Relaxed structures from a DFT study of interstitial H near the interface of amorphous Al2O3 on monolayer WSe2

They can include metastable forms and reference structures, such as a clean host or a free molecule. Learned potentials proposed many of the starting structures, and made any amorphous part.

A periodic cell (Al64H9O100Se32W16, charge -1), relaxed in r2SCAN+rVV10:
221
Lattice="13.1978 0 0 0 11.4296 0 0 0 19.3007" pbc="T T T"
Se 4.043 0.987 1.538
Se 7.354 0.998 1.537
Se 2.389 3.833 1.549
Se 5.699 3.831 1.547
Se 4.049 6.676 1.516
Se 7.358 6.684 1.529
Se 2.389 9.559 1.524
Se 5.696 9.561 1.506
Se 9.004 9.562 1.532
Se 0.763 0.973 1.583
Se 10.651 0.994 1.573
Se 8.991 3.853 1.579
Se 12.281 3.876 1.616
Se 0.736 6.699 1.561
Se 10.647 6.717 1.58
Se 12.292 9.57 1.551
W 2.414 0.023 3.217
W 5.699 0.034 3.193
W 8.986 0.032 3.212
W 12.301 0.032 3.235
W 0.756 2.892 3.242
W 4.044 2.887 3.217
W 7.344 2.888 3.228
W 10.634 2.895 3.249
W 2.409 5.739 3.206
W 5.699 5.744 3.202
W 8.994 5.756 3.235
W 0.75 8.614 3.209
W 4.05 8.59 3.169
W 7.338 8.6 3.178
W 10.645 8.618 3.226
W 12.288 5.768 3.256
Se 5.682 9.548 4.837
Se 0.765 0.978 4.889
Se 4.061 0.979 4.881
Se 7.335 0.976 4.883
Se 10.63 0.974 4.895
Se 2.407 3.846 4.899
Se 5.69 3.846 4.885
Se 8.979 3.846 4.91
Se 12.296 3.847 4.918
Se 0.768 6.707 4.873
Se 4.055 6.699 4.858
Se 7.332 6.716 4.874
Se 10.634 6.724 4.911
Se 2.426 9.533 4.857
Se 8.963 9.547 4.856
Se 12.302 9.56 4.894
H 1.413 7.531 7.034
H 1.717 11.174 7.165
H 9.544 6.227 7.442
O 12.334 0.562 7.68
H 7.444 8.436 7.778
O 6.967 9.285 7.794
O 9.699 10.251 7.781
O 1.482 10.512 7.827
O 1.406 2.181 7.911
O 9.452 5.406 7.932
O 1.331 7.591 8
Al 10.619 0.381 8.086
O 6.866 6.1 8.133
O 4.227 7.461 8.129
O 9.088 1.116 8.234
O 6.585 0.387 8.281
O 11.656 3.213 8.345
O 7.068 3.356 8.329
O 12.03 5.977 8.325
O 12.124 8.939 8.346
O 4.28 1.886 8.414
Al 8.012 10.842 8.381
Al 12.97 2.144 8.452
O 4.398 4.688 8.528
Al 5.325 8.889 8.516
O 4.216 10.247 8.63
Al 12.999 10.533 8.595
Al 5.374 3.246 8.718
Al 12.864 7.362 8.73
Al 10.912 4.72 8.842
Al 7.937 4.935 8.819
Al 5.365 6.257 8.904
Al 5.045 0.364 9.01
Al 2.604 1.962 9.09
Al 8.262 2.316 9.137
Al 2.732 7.273 9.051
Al 10.558 9.411 9.068
Al 2.444 10.224 9.388
O 9.311 3.687 9.549
O 11.351 10.993 9.651
O 2.306 5.783 9.855
O 5.941 7.978 9.854
O 9.732 8.184 9.906
O 2.704 0.426 10.026
O 0.716 10.033 10.031
O 8.308 10.45 10.114
O 13.152 1.686 10.214
Al 3.61 4.55 10.205
O 2.864 8.602 10.231
O 2.461 3.136 10.433
O 5.252 3.345 10.537
O 0.115 7.378 10.47
O 10.62 5.495 10.646
O 7.705 1.697 10.651
O 7.576 4.993 10.659
O 4.902 5.877 10.654
O 5.096 0.568 10.754
Al 11.945 0.687 11.145
Al 1.001 5.927 11.106
Al 8.489 8.952 11.171
O 0.056 4.411 11.259
Al 9.208 4.415 11.267
Al 10.65 7.23 11.299
Al 13.165 9.169 11.395
Al 8.546 0.241 11.473
Al 0.902 2.723 11.521
Al 5.726 7.618 11.53
O 10.233 0.924 11.624
Al 6.137 1.747 11.607
Al 6.005 4.699 11.603
Al 3.508 0.533 11.686
O 11.451 8.811 11.717
O 9.044 7.434 12.015
Al 2.939 8.546 12.031
O 10.454 3.456 12.131
O 6.857 8.904 12.075
Al 11.722 4.702 12.164
O 12.627 10.801 12.236
O 9.113 10.093 12.446
O 3.546 10.269 12.407
O 1.839 0.994 12.517
O 2.009 6.211 12.471
O 7.063 0.415 12.602
O 12.552 1.82 12.634
O 1.263 8.807 12.579
O 6.585 3.265 12.655
O 6.417 6.305 12.656
O 11.632 6.445 12.662
O 4.36 7.724 12.664
O 4.306 1.811 12.825
O 4.472 4.707 13.017
O 1.782 3.434 13.068
O 8.722 5.054 13.117
Al 10.809 9.959 13.079
Al 10.579 1.913 13.188
Al 8.076 6.691 13.192
Al 0.294 0.467 13.486
O 8.759 2.188 13.695
Al 2.606 5.077 13.691
Al 7.14 9.558 13.732
O 12.206 4.285 13.826
Al 4.994 6.397 13.846
Al 2.72 1.9 13.907
Al 5.199 3.176 13.935
O 10.817 0.044 14.043
Al 7.943 3.735 13.968
Al 3.885 10.278 14.146
Al 7.597 0.97 14.188
Al 11.754 7.029 14.301
Al 1.133 8.917 14.32
Al 0.455 3.521 14.37
O 7.812 7.956 14.392
O 10.92 8.648 14.391
O 5.505 9.804 14.615
O 0.452 10.503 14.712
O 3.181 0.343 14.824
O 0.924 1.84 14.847
O 6.5 4.385 14.842
O 3.538 6.123 14.824
O 7.838 10.791 14.832
O 6.282 1.901 14.924
O 10.99 2.299 14.94
O 2.826 9.008 14.886
O 3.667 3.102 14.983
O 1.391 4.877 15.038
O 0.156 7.592 14.969
Al 11.17 4.03 15.302
O 11.011 5.905 15.468
O 5.755 6.943 15.524
Al 10.664 0.641 15.716
O 9.296 4.121 15.828
H 5.101 0.312 15.887
Al 7.457 7.616 16.141
Al 10.514 8.913 16.141
O 8.934 1.181 16.235
O 12.75 3.596 16.235
Al 4.307 6.361 16.367
Al 5.72 10.305 16.438
O 12.271 0.531 16.547
Al 0.216 10.578 16.546
Al 3.315 0.423 16.624
Al 6.551 4.635 16.58
O 9.339 7.682 16.556
O 9.93 10.472 16.565
Al 8.234 10.871 16.585
Al 6.003 1.595 16.693
Al 0.367 1.858 16.681
Al 3.565 3.406 16.743
Al 0.831 4.788 16.697
Al 9.561 5.898 16.654
Al 2.972 8.861 16.72
Al 0.127 7.774 16.797
O 7.089 9.217 16.817
Al 8.866 2.76 16.949
O 7.697 5.933 16.911
O 12.094 9.024 16.913
O 4.773 4.737 17.014
O 1.282 9.134 17.029
O 1.557 0.464 17.064
O 4.003 10.225 17.111
O 7.082 3.039 17.239
O 4.274 1.869 17.282
O 1.914 3.508 17.302
O 6.777 0.15 17.361
O 3.501 7.409 17.406
O 0.293 6.219 17.484
O 10.155 2.78 18.136
O 10.41 5.393 18.118
H 11.326 5.7 18.15
H 11.776 2.298 18.294
H 10.341 3.736 18.326
O 12.772 2.159 18.398
H 13.096 2.923 18.897

A periodic cell (Al64H9O100Se32W16, charge -1), relaxed in r2SCAN+rVV10:
221
Lattice="13.1978 0 0 0 11.4296 0 0 0 19.3007" pbc="T T T"
Se 0.853 1.151 1.539
Se 4.125 1.167 1.488
Se 7.442 1.175 1.478
Se 10.736 1.162 1.526
Se 2.476 4.013 1.502
Se 5.785 4.012 1.492
Se 9.082 4.029 1.521
Se 0.828 6.879 1.511
Se 4.136 6.855 1.468
Se 7.445 6.862 1.475
Se 10.736 6.891 1.517
Se 2.475 9.738 1.478
Se 5.782 9.738 1.453
Se 9.093 9.738 1.477
Se 12.381 9.746 1.501
Se 12.381 4.043 1.559
W 5.786 0.214 3.135
W 5.788 5.923 3.15
W 4.137 8.771 3.12
W 7.427 8.779 3.124
W 2.501 0.201 3.172
W 9.072 0.208 3.158
W 12.387 0.207 3.186
W 0.846 3.067 3.198
W 4.133 3.067 3.165
W 7.433 3.066 3.168
W 10.723 3.069 3.192
W 2.497 5.917 3.159
W 9.084 5.932 3.176
W 12.375 5.941 3.196
W 0.838 8.792 3.162
W 10.732 8.79 3.171
Se 0.847 1.151 4.846
Se 4.152 1.158 4.83
Se 7.421 1.155 4.827
Se 10.714 1.151 4.843
Se 5.783 4.024 4.831
Se 9.068 4.021 4.85
Se 0.852 6.884 4.821
Se 4.147 6.881 4.809
Se 7.423 6.894 4.819
Se 2.514 9.712 4.811
Se 5.773 9.733 4.781
Se 9.052 9.727 4.803
Se 12.384 9.733 4.844
Se 2.497 4.022 4.852
Se 12.38 4.023 4.865
Se 10.722 6.895 4.856
H 1.443 7.419 7.075
H 1.607 11.231 7.168
H 9.56 6.256 7.47
O 12.283 0.512 7.676
H 7.416 8.419 7.714
O 6.934 9.265 7.702
O 9.668 10.169 7.826
O 1.422 10.505 7.78
O 1.383 2.116 7.9
O 9.457 5.417 7.924
O 1.357 7.519 8.037
Al 10.582 0.295 8.111
O 6.855 6.091 8.098
O 6.564 0.374 8.229
O 9.07 1.07 8.173
O 4.253 7.443 8.216
O 11.665 3.208 8.297
O 7.058 3.349 8.286
O 4.247 1.851 8.381
Al 12.94 2.101 8.428
O 12.031 5.95 8.37
O 12.095 8.874 8.393
Al 7.964 10.785 8.367
O 4.331 4.598 8.48
Al 5.346 8.89 8.555
O 4.198 10.241 8.569
Al 12.949 10.485 8.591
Al 5.361 3.186 8.68
Al 10.903 4.688 8.842
Al 7.942 4.927 8.792
Al 5.305 6.102 8.756
Al 12.884 7.317 8.778
Al 5.031 0.341 8.972
Al 2.583 1.949 9.089
Al 8.273 2.298 9.068
Al 2.741 7.271 9.138
Al 10.517 9.336 9.133
Al 2.411 10.252 9.313
O 9.332 3.653 9.502
O 11.319 10.941 9.664
O 6.096 8.216 9.94
O 2.677 0.413 10.032
O 2.385 5.794 10.006
O 9.649 8.134 9.969
O 0.691 10.031 10.015
O 8.188 10.411 10.103
O 13.12 1.663 10.194
O 2.853 8.698 10.178
Al 3.65 4.503 10.264
O 2.441 3.113 10.438
O 5.251 3.33 10.497
O 5.016 5.863 10.526
O 0.208 7.355 10.495
O 7.721 1.707 10.588
O 7.606 4.948 10.61
O 5.072 0.599 10.71
O 10.582 5.457 10.668
Al 11.928 0.658 11.141
O 0.021 4.393 11.244
Al 1.02 5.895 11.21
Al 8.383 8.94 11.242
Al 9.191 4.346 11.265
Al 10.552 7.188 11.346
Al 8.536 0.21 11.428
Al 13.168 9.12 11.368
Al 6.17 1.749 11.545
Al 0.83 2.728 11.503
Al 6.068 4.675 11.549
Al 5.75 7.596 11.485
O 10.219 0.946 11.573
Al 3.517 0.547 11.683
O 11.475 8.718 11.701
Al 2.965 8.729 11.945
O 8.981 7.428 12.127
O 10.431 3.414 12.166
Al 11.693 4.67 12.167
O 12.58 10.746 12.236
O 6.825 8.818 12.328
O 9.216 10.111 12.299
O 4.204 7.616 12.355
O 7.021 0.42 12.49
O 1.302 8.827 12.549
O 3.656 10.303 12.472
O 1.858 0.838 12.596
O 12.579 1.778 12.608
O 6.546 3.241 12.643
O 6.382 6.232 12.584
O 1.861 6.074 12.678
O 11.577 6.396 12.681
O 4.246 1.799 12.829
O 4.377 4.684 12.908
Al 10.818 9.914 13.035
O 1.732 3.333 13.074
O 8.676 4.982 13.087
Al 10.501 1.836 13.175
Al 8.01 6.599 13.266
Al 0.274 0.414 13.484
Al 4.819 6.434 13.609
O 8.681 2.071 13.715
O 12.21 4.246 13.823
Al 2.624 4.944 13.779
Al 2.696 1.852 13.908
Al 5.186 3.165 13.901
O 10.782 11.421 14.017
Al 7.474 0.828 14.104
Al 8.034 3.7 14.102
Al 6.875 9.154 14.08
Al 3.839 10.315 14.228
Al 11.733 6.991 14.301
Al 1.116 8.867 14.29
Al 0.436 3.449 14.378
H 5.527 7.67 14.386
O 10.894 8.604 14.399
O 7.812 7.668 14.676
O 0.428 10.447 14.718
O 7.775 10.62 14.739
O 6.13 1.734 14.904
O 0.894 1.77 14.882
O 10.985 2.216 14.899
O 3.611 3.13 14.929
O 6.5 4.324 14.903
O 3.672 6.031 14.882
O 2.798 9.004 14.888
O 5.393 9.904 14.91
O 3.249 0.37 14.961
O 0.141 7.553 14.97
O 1.417 4.763 15.114
Al 11.132 3.951 15.245
O 11.011 5.849 15.471
O 9.274 3.958 15.636
Al 10.603 0.593 15.686
Al 10.512 8.909 16.144
O 12.681 3.54 16.236
O 8.832 1.127 16.258
O 12.194 0.477 16.539
Al 4.295 6.247 16.511
Al 7.609 7.436 16.498
O 9.865 10.447 16.517
Al 0.122 10.511 16.549
Al 8.157 10.835 16.482
Al 6.527 4.813 16.649
O 5.982 6.62 16.58
Al 3.127 0.385 16.732
Al 6.003 1.724 16.671
Al 0.283 1.817 16.703
Al 3.474 3.308 16.705
Al 0.782 4.686 16.733
Al 2.918 8.832 16.706
Al 5.672 10.068 16.673
Al 9.788 5.915 16.799
Al 0.123 7.726 16.798
O 9.462 7.675 16.791
Al 8.803 2.756 16.896
O 12.091 9.005 16.908
O 7.158 9.155 16.931
O 1.248 9.105 17.046
O 6.537 0.112 17.129
O 1.425 0.391 17.142
O 4.638 4.566 17.093
O 8.062 5.689 17.083
O 4.243 1.736 17.165
O 7.043 3.07 17.239
O 3.95 10.243 17.153
O 1.814 3.317 17.305
O 3.374 7.369 17.384
O 0.264 6.154 17.48
O 10.085 2.774 18.081
O 10.724 5.3 18.145
H 11.662 5.547 18.098
H 11.639 2.237 18.258
H 10.362 3.706 18.281
O 12.634 2.106 18.4
H 12.924 2.878 18.909

A periodic cell (Al64H9O100Se32W16, net moment 1 μB), relaxed in r2SCAN+rVV10:
221
Lattice="13.1978 0 0 0 11.4296 0 0 0 19.3007" pbc="T T T"
Se 3.943 1.138 1.512
Se 7.256 1.147 1.513
Se 10.555 1.138 1.547
Se 2.289 3.985 1.526
Se 5.594 3.984 1.521
Se 8.894 4.002 1.542
Se 0.636 6.846 1.514
Se 3.946 6.828 1.491
Se 7.255 6.839 1.505
Se 10.541 6.868 1.542
Se 2.29 9.709 1.511
Se 5.596 9.714 1.484
Se 8.904 9.711 1.509
Se 12.194 9.717 1.517
Se 0.664 1.122 1.553
Se 12.19 4.015 1.576
W 2.315 0.186 3.197
W 5.6 0.186 3.173
W 8.892 0.18 3.19
W 12.203 0.176 3.209
W 0.657 3.036 3.218
W 3.942 3.034 3.196
W 7.244 3.043 3.198
W 10.539 3.046 3.216
W 2.296 5.898 3.181
W 5.6 5.897 3.18
W 8.893 5.899 3.205
W 12.191 5.917 3.213
W 0.639 8.744 3.182
W 3.958 8.736 3.151
W 7.234 8.755 3.159
W 10.553 8.772 3.2
Se 3.949 6.847 4.84
Se 2.319 9.681 4.822
Se 5.587 9.703 4.827
Se 8.868 9.699 4.837
Se 0.66 1.127 4.874
Se 3.962 1.13 4.867
Se 7.24 1.133 4.86
Se 10.542 1.126 4.872
Se 2.304 3.999 4.877
Se 5.593 3.997 4.863
Se 8.882 3.993 4.882
Se 12.195 4.002 4.888
Se 0.652 6.847 4.859
Se 7.235 6.865 4.853
Se 10.538 6.869 4.877
Se 12.204 9.706 4.873
H 1.864 10.935 7.243
H 1.466 8.389 7.449
H 9.618 6.233 7.474
O 12.39 0.473 7.699
H 7.47 8.304 7.8
O 7.008 9.163 7.786
O 9.759 10.16 7.79
O 1.455 2.072 7.904
O 9.518 5.386 7.915
O 1.564 10.314 7.918
O 1.396 7.569 7.966
Al 10.673 0.286 8.108
O 6.911 6.059 8.111
O 4.296 7.397 8.147
O 6.603 0.26 8.203
O 9.144 1.044 8.171
O 11.726 3.165 8.322
O 7.141 3.303 8.266
O 12.105 5.921 8.324
O 4.328 1.801 8.382
O 12.204 8.887 8.37
Al 8.048 10.744 8.356
Al 13.021 2.072 8.457
O 4.46 4.601 8.466
Al 5.393 8.806 8.572
Al 5.442 3.16 8.667
Al 12.939 7.305 8.735
O 4.262 10.136 8.741
Al 13.063 10.482 8.678
Al 10.974 4.67 8.831
Al 7.992 4.896 8.787
Al 5.415 6.175 8.909
Al 5.093 0.282 9.001
Al 2.78 7.183 9.023
Al 2.656 1.865 9.087
Al 8.362 2.281 9.067
Al 10.622 9.328 9.087
O 9.382 3.657 9.51
Al 2.523 10.099 9.577
O 11.393 10.923 9.677
O 2.296 5.667 9.754
O 6.014 7.892 9.909
O 9.777 8.115 9.918
O 2.743 0.361 10.053
Al 3.634 4.458 10.117
O 0.77 9.97 10.119
O 8.31 10.385 10.088
O 13.187 1.607 10.216
O 2.885 8.405 10.321
O 2.504 3.061 10.416
O 5.336 3.273 10.481
O 0.164 7.287 10.483
O 7.787 1.655 10.561
O 7.614 4.938 10.621
O 4.866 5.777 10.617
O 5.146 0.571 10.723
O 10.671 5.448 10.656
Al 1.018 5.806 11.026
Al 11.963 0.648 11.169
Al 9.246 4.377 11.24
Al 8.545 8.923 11.187
O 0.083 4.327 11.268
Al 10.7 7.178 11.325
Al 8.6 0.193 11.432
Al 6.233 1.742 11.491
Al 0.945 2.623 11.544
Al 0.017 9.109 11.465
O 10.256 0.928 11.601
Al 6.024 4.664 11.559
Al 5.764 7.675 11.597
Al 3.58 0.508 11.705
O 11.512 8.742 11.721
O 9.094 7.413 12.045
Al 2.798 7.928 12.094
O 6.909 8.916 12.143
O 10.446 3.417 12.156
Al 11.742 4.645 12.178
O 12.628 10.748 12.283
O 2.134 6.2 12.359
O 9.238 10.087 12.355
O 3.621 10.333 12.44
O 7.097 0.423 12.506
O 1.82 1.011 12.52
O 12.544 1.774 12.629
O 6.621 3.213 12.607
O 6.467 6.276 12.615
O 1.295 8.717 12.649
O 11.688 6.39 12.688
O 4.416 7.663 12.733
O 4.271 1.835 12.812
O 4.534 4.663 12.99
O 1.803 3.444 13.067
O 8.747 5.022 13.105
Al 10.875 9.939 13.072
Al 10.59 1.86 13.212
Al 8.114 6.656 13.196
Al 0.295 0.459 13.51
Al 2.689 5.005 13.705
O 8.743 2.131 13.766
O 12.224 4.199 13.821
Al 7.085 9.477 13.833
Al 2.735 1.892 13.903
Al 5.197 3.1 13.883
Al 7.951 3.687 13.885
Al 5.091 6.28 13.86
O 10.812 0.035 14.04
Al 7.524 0.911 14.117
Al 3.891 10.291 14.144
Al 11.828 7.018 14.322
Al 0.5 3.537 14.396
O 7.799 7.887 14.43
O 10.982 8.634 14.394
Al 1.191 8.946 14.387
O 5.509 9.854 14.728
O 0.48 10.525 14.746
O 7.913 10.755 14.729
O 0.909 1.833 14.848
O 6.533 4.26 14.807
O 3.595 6.114 14.774
O 3.276 0.4 14.891
O 6.138 1.731 14.886
O 3.644 3.178 14.939
O 2.874 9.032 14.934
O 10.98 2.26 14.99
O 1.403 4.931 15.012
O 0.217 7.604 15.016
Al 11.199 4.003 15.3
O 11.082 5.87 15.457
O 5.857 6.692 15.586
Al 10.585 0.588 15.725
O 9.386 4.116 15.881
Al 10.566 8.903 16.143
O 12.811 3.602 16.23
Al 7.591 7.545 16.2
O 8.866 1.141 16.348
Al 4.241 6.392 16.381
Al 6.533 4.749 16.501
O 9.877 10.429 16.524
Al 8.151 10.812 16.503
O 12.18 0.478 16.563
Al 0.189 1.834 16.64
O 9.439 7.631 16.559
Al 5.611 9.91 16.601
Al 0.173 10.556 16.583
Al 3.127 0.496 16.667
Al 6.026 1.674 16.662
Al 3.593 3.455 16.715
Al 0.888 4.857 16.707
Al 9.675 5.851 16.683
Al 0.226 7.791 16.847
Al 3.064 8.846 16.775
O 7.241 9.169 16.841
H 4.881 8.42 16.863
O 12.143 9.04 16.93
Al 8.858 2.772 16.954
O 4.784 4.762 17.024
O 7.807 5.886 16.966
O 6.503 0.041 17.067
O 1.422 0.547 17.116
O 4.282 1.845 17.146
O 1.333 9.204 17.063
O 3.909 10.426 17.142
O 7.064 3.074 17.188
O 3.011 7.176 17.279
O 2.014 3.674 17.366
O 0.171 6.209 17.509
H 11.489 5.672 18.093
O 10.085 2.818 18.215
O 10.557 5.394 18.15
H 11.632 2.347 18.295
H 10.321 3.778 18.348
O 12.642 2.208 18.38
H 12.976 3.029 18.769

A periodic cell (Al64H9O100Se32W16, charge +1), relaxed in r2SCAN+rVV10:
221
Lattice="13.1978 0 0 0 11.4296 0 0 0 19.3007" pbc="T T T"
Se 0.73 1.123 1.547
Se 4.013 1.138 1.491
Se 7.334 1.146 1.495
Se 2.357 3.982 1.506
Se 5.674 3.982 1.501
Se 8.969 4.003 1.548
Se 4.021 6.828 1.468
Se 7.336 6.835 1.488
Se 0.705 6.851 1.517
Se 10.62 6.867 1.541
Se 2.359 9.711 1.481
Se 5.674 9.712 1.46
Se 8.984 9.713 1.496
Se 12.262 9.721 1.516
Se 10.63 1.135 1.55
Se 12.256 4.016 1.579
W 5.672 0.185 3.145
W 4.026 8.743 3.12
W 7.313 8.752 3.136
W 2.386 0.177 3.172
W 8.962 0.181 3.178
W 12.277 0.177 3.208
W 0.729 3.04 3.206
W 4.016 3.038 3.169
W 7.316 3.037 3.184
W 10.61 3.039 3.218
W 2.38 5.89 3.159
W 5.673 5.895 3.154
W 8.968 5.906 3.197
W 12.261 5.914 3.213
W 0.721 8.763 3.168
W 10.619 8.765 3.192
Se 4.035 1.131 4.833
Se 7.304 1.126 4.84
Se 5.662 3.997 4.838
Se 0.744 6.857 4.829
Se 4.029 6.853 4.807
Se 7.301 6.868 4.83
Se 2.404 9.684 4.804
Se 5.655 9.702 4.79
Se 8.934 9.698 4.818
Se 0.743 1.127 4.856
Se 10.606 1.117 4.87
Se 2.384 3.998 4.853
Se 8.948 3.992 4.868
Se 12.271 3.997 4.881
Se 10.609 6.869 4.873
Se 12.278 9.703 4.861
H 1.422 7.394 7.046
H 1.717 10.923 7.014
H 9.626 6.177 7.347
O 12.341 0.486 7.684
H 7.436 8.468 7.657
O 6.944 9.304 7.742
O 9.691 10.163 7.809
O 1.468 10.433 7.805
O 1.404 2.17 7.946
O 9.509 5.393 7.891
Al 10.622 0.293 8.047
O 1.346 7.498 8.012
O 6.874 6.072 8.1
O 9.108 1.052 8.207
O 4.227 7.442 8.155
O 6.623 0.429 8.292
O 11.66 3.146 8.288
O 7.104 3.35 8.28
O 4.275 1.87 8.385
Al 12.964 2.08 8.429
O 12.082 5.904 8.383
O 12.113 8.861 8.394
Al 8.008 10.809 8.365
O 4.381 4.649 8.495
Al 5.327 8.882 8.488
Al 5.394 3.216 8.615
O 4.229 10.255 8.578
Al 12.993 10.454 8.573
Al 7.99 4.923 8.728
Al 10.944 4.65 8.793
Al 5.358 6.207 8.831
Al 12.892 7.302 8.759
Al 5.061 0.357 8.966
Al 2.616 1.944 9.094
Al 8.288 2.28 9.069
Al 2.734 7.282 9.091
Al 10.542 9.337 9.11
Al 2.445 10.25 9.329
O 9.368 3.643 9.498
O 11.328 10.94 9.658
O 5.986 8.006 9.836
O 2.708 0.416 10.038
O 2.395 5.82 10.006
O 9.691 8.139 9.986
O 0.715 10.045 10.031
O 8.245 10.405 10.115
O 13.107 1.672 10.236
Al 3.64 4.51 10.184
O 2.887 8.68 10.189
O 2.47 3.118 10.468
O 5.325 3.296 10.46
O 0.207 7.371 10.489
O 7.764 1.725 10.63
O 7.696 5.002 10.587
O 4.989 5.792 10.611
O 5.104 0.563 10.712
O 10.631 5.476 10.692
Al 11.921 0.607 11.099
O 0.047 4.403 11.219
Al 9.277 4.353 11.212
Al 1.018 5.919 11.185
Al 8.488 8.93 11.215
Al 8.556 0.204 11.428
Al 6.181 4.641 11.402
Al 10.614 7.208 11.374
Al 0.001 9.111 11.377
Al 6.17 1.731 11.511
Al 0.84 2.75 11.463
Al 5.763 7.612 11.475
O 10.235 0.939 11.6
Al 3.547 0.517 11.688
O 11.483 8.767 11.711
Al 3.004 8.755 11.959
O 10.471 3.436 12.186
Al 11.733 4.731 12.163
O 9.027 7.429 12.158
O 6.863 8.835 12.194
O 12.598 10.763 12.236
O 4.263 7.646 12.438
O 9.194 10.093 12.386
O 7.058 0.422 12.525
O 3.748 10.29 12.466
O 1.911 0.753 12.597
O 6.496 3.268 12.619
O 6.351 6.209 12.602
O 1.347 8.82 12.564
O 12.661 1.794 12.696
O 1.834 6.037 12.696
O 11.67 6.459 12.681
O 4.249 1.793 12.814
O 4.143 4.624 13.123
O 8.654 4.997 13.132
Al 10.855 9.931 13.088
Al 10.456 1.848 13.178
O 1.572 3.231 13.177
Al 7.997 6.623 13.254
Al 4.739 6.251 13.439
Al 0.383 0.256 13.474
Al 2.383 4.722 13.655
O 8.694 2.155 13.782
O 12.314 4.347 13.796
Al 5.094 3.063 13.916
Al 7.823 3.686 13.902
Al 7.114 9.445 13.868
O 10.796 0.067 14.02
Al 2.66 1.727 13.975
Al 7.513 0.878 14.136
Al 13.077 2.824 14.173
Al 3.982 10.265 14.235
Al 11.898 7.028 14.325
Al 1.265 8.827 14.345
O 11.048 8.646 14.432
O 7.629 7.794 14.569
O 0.495 10.369 14.719
O 7.977 10.736 14.741
O 11.162 2.329 14.808
O 6.415 4.262 14.848
O 5.594 9.849 14.78
O 0.922 1.555 14.875
O 6.149 1.724 14.901
O 2.97 8.936 14.855
O 3.328 0.297 14.968
O 3.6 2.947 14.978
O 0.329 7.484 14.992
O 4.694 6.534 15.096
Al 11.215 4.102 15.248
O 2.188 5.095 15.417
O 11.053 5.901 15.416
Al 10.728 0.565 15.732
O 9.424 4.103 15.914
O 12.875 3.534 16.02
H 5.141 7.633 16.064
Al 3.547 5.957 16.24
Al 10.765 8.882 16.224
O 9.021 1.159 16.315
Al 7.861 7.685 16.353
O 12.309 0.485 16.547
O 10.022 10.413 16.514
Al 8.299 10.855 16.516
Al 0.887 4.674 16.644
Al 6.412 4.669 16.557
Al 0.273 10.493 16.587
Al 6.044 1.644 16.686
Al 3.493 3.224 16.722
Al 9.718 5.814 16.672
O 9.588 7.616 16.661
Al 5.758 9.884 16.69
Al 3.203 0.354 16.759
Al 0.428 1.825 16.767
O 7.626 5.971 16.798
Al 3.203 8.756 16.751
Al 0.577 7.646 16.875
O 5.028 8.204 16.873
O 12.353 8.923 16.948
O 7.437 9.254 16.938
Al 8.892 2.763 16.994
O 4.588 4.641 16.988
O 1.498 9.232 17.013
O 6.628 0.058 17.067
O 2.602 7.112 17.082
O 1.519 0.434 17.195
O 4.322 1.732 17.212
O 7.076 3.064 17.195
O 4.053 10.333 17.175
O 1.822 3.235 17.261
O 0.162 6.027 17.414
O 10.557 5.344 18.131
H 11.479 5.663 18.128
O 10.117 2.784 18.23
O 12.668 2.245 18.343
H 11.655 2.321 18.272
H 10.349 3.738 18.395
H 12.951 2.986 18.901
